tetragonal Ga2AlSb3 (I-4m2, tetragonal), Zn replacing Ga, -1% (001) epitaxial strain, dopant fraction 1/10 / rev-vdW-DF2 / theoretical largest gap near EF: 0.380 eV / theoretical ε(lowest unoccupied) − ε(highest occupied): 0.000 eV
hexagonal LaCu2Ni3 (P6/mmm, hexagonal) / SCAN / electronic DOS in a window of about ±0.4 eV centered on the Fermi energy: 0.616 states/eV per atom